| crystal | symmetry | system | method | remark | result |
|---|---|---|---|---|---|
| LiIrPb2O6 | R3, #146 | point defect Li(i)^0, pure-element reservoirs, 30-atom supercell | N12 | doubtful: it includes the strain energy of another functional's geometry | energy of formation -2.0 eV |
| Y2NBi(100) surface | P4/nmm, #129 | 9.0 Å thick | HSEsol | doubtful: it includes the strain energy of another functional's geometry | surface energy σ 1.1 J m-2 |
| K2Mg2Si2O7(10-10) surface | P-31m, #162 | 13.2 Å thick | DFT (r2SCAN) | - | surface energy σ 0.8 J m-2 |
| Cs2Mn3Te4 | Ibam | neutral Cs vacancy, 36-atom cell | DFT (r2SCAN) | not the ground state | mean outward relaxation of the nearest neighbours around the defect -0.028 Å; maximum displacement of a host atom from its unrelaxed position 0.240 Å |
| ordered Cd0.6Zn0.4S0.4Te0.6 | Imm2, #44 | point defect Te(Zn)^0 (next to 4 Te), 30 atoms/cell | DFT (r2SCAN) | - | mean outward relaxation of the nearest neighbours around the defect 0.354 Å; maximum displacement of a host atom from its unrelaxed position 0.654 Å |
| Ti2NbSi2 | P4/mbm, #127 | point defect V(Nb)^0, 30 atoms/cell | EV93 | - | electronic density of states near the Fermi level (within about 0.4 eV) 0.607 states/eV per atom |
| ZnGaAlSe3Te | P1, #1 | point defect Zn(Ga)^0, pure-element reservoirs, 35-atom supercell | DFT (r2SCAN) | - | energy of formation 0.9 eV |
| NbCoNi3Ag | R3m, #160 | - | PET-OMat-S (machine-learned potential) | - | bulk modulus K 177 GPa |
| TiWPt2Si4 | P4/mmm, #123 | point defect V(Pt)^0 (next to 2 Pt, 8 Si and 4 W), 32 atoms/cell | r2SCAN-L | - | electronic density of states near the Fermi level (within about 0.4 eV) 0.512 states/eV per atom |
| Hf6Ga2N | P-3m1 | - | DFT (PBEsol) | - | heat of formation -0.6 eV/atom |
| Cs2CaI4(100) surface | I4/mmm, #139 | 6.0 Å thick | HISS | - | theoretical Eg (direct) 5.367 eV |
| TaNb6In | Pm-3, #200 | point defect Nb(Ta)^0, 32 atoms/cell | SOGGA | - | electronic density of states near the Fermi level (within about 0.4 eV) 0.991 states/eV per atom |
| Y2ZrInC | P4/mmm, #123 | point defect Zn(In), substituted fraction x = 1/6 | DFT (PBEsol) | - | electronic density of states near the Fermi level (within about 0.4 eV) 0.484 states/eV per atom |
| Al6As5Sb | R3, #146 | point defect Sb(As)^0 (site 2 of 3), 48 atoms/cell | optB86b-vdW | - | theoretical largest energy gap near the Fermi level 1.399 eV; theoretical gap between the highest occupied and lowest unoccupied levels 1.399 eV |
| Ti3MoGa2 | P4/mmm | (110) surface, 9.0 Å film | hybrid DFT (HSE06) | - | work function 4.6 eV |
| Rh2In2Sn | - | (10-10) film, about 8 Å thick (on the ordered crystal's own axes), with Al for the outermost In | HSEsol+SOC | - | theoretical band gap 0.0 eV |
| CaPtAl(100) surface | Pnma, #62 | 10.6 Å thick | r2SCAN+D3(BJ)-ATM+SOC | - | theoretical band gap 0.0 eV |
| Hf2TaPt9 | P4/mmm | Ti substituting for Hf, 1 in 4 | DFT (PBEsol) | - | electronic density of states near the Fermi level (within about 0.4 eV) 0.683 states/eV per atom; spin polarization around the Fermi energy 7.88 %; maximum site-projected spin moment 0.335 μ_B |
| GeSb4Se4 | P-3m1, #164 | - | DFT (LDA) | - | bulk modulus K 51 GPa |
| InGa4As5 | I-4m2 | - | DFT (PBEsol) | - | lowest zone-center optical phonon frequency (negative if imaginary) 47.55 1/cm |
| IrInO4 | P21/c | neutral Li interstitial, 24-atom cell, from the pure elements | r2SCAN+rVV10 | - | energy of formation -2.5 eV |
| K3ZnH5 | I4/mcm, #140 | - | DFT (PBEsol) | - | orientationally averaged electronic relative permittivity εr,∞ 3.123; isotropically averaged refractive index n(λ → ∞) 1.767; double refraction (ne − no) 0.019 |
| CsSr2Nb3O10 | P4/mmm | Mo substituting for Nb (6-fold site), 1 in 6 | DFT (r2SCAN) | - | unit cell dimension a 3.933 Å; lattice constant c 15.39 Å; mean distance between the dopant and its 6 nearest neighbours 1.926 Å; relative change in volume per atom -0.676 % |
| Fe13Ge3 | Pm-3m, #221 | point defect Al(Fe) (site 2 of 4), substituted fraction x = 1/26 | DFT (PBEsol) | - | electronic density of states near the Fermi level (within about 0.4 eV) 0.904 states/eV per atom; spin polarization around the Fermi energy -4.34 %; total spin moment ms of the cell 46.21 μ_B; maximum site-projected spin moment 2.506 μ_B |
| InBi | P4/nmm, #129 | point defect Re(In), Re doping level: 12.5% | optPBE-vdW | - | electronic density of states near the Fermi level (within about 0.4 eV) 0.649 states/eV per atom |
| PdAl4Si(110) surface | I41/amd, #141 | 6.3 Å thick | hybrid DFT (HSE06) | - | work function 4.5 eV |
| MnBiO4(110) surface | I41/amd, #141 | 7.7 Å thick | HISS | - | magnetic moment 0.3 Bohr magnetons per atom |
| ZrWN2 | P-6m2 | - | DFT (r2SCAN) | - | unit cell dimension a 3.654 Å; lattice constant c 4.414 Å |
| HfTeSCl2 | Cm, #8 | - | r2SCAN+D3(BJ) | - | heat of formation -1.5 eV/atom |
| ordered In0.2Al0.8P0.2Sb0.8(100) surface | I-4, #82 | 19.2 Å thick | DFT (r2SCAN) | - | surface energy σ 1.0 J m-2 |
| ScGeNbO6 | P42nm | neutral Ge-on-Nb antisite, 36-atom cell | r2SCAN+D3(BJ)-ATM | doubtful: the moment doesn't fit the electron count, so bands are partly filled on this k-mesh | theoretical largest energy gap near the Fermi level 2.429 eV; theoretical gap between the highest occupied and lowest unoccupied levels 0.000 eV |
| Zr2O | Pnnm | (110) surface, 11.4 Å film | DFT (r2SCAN) | - | work function 3.3 eV |